Q: What does r2SCAN meta-GGA give for the (130) surface of BiRhO3 (Cmcm)?
A: The surface energy per unit area is 0.95 J m⁻².